Calculated properties

According to PBEsol+D3(BJ)+SOC, LiGeSi (R3m) has a computed electronic band gap of 0.00 eV.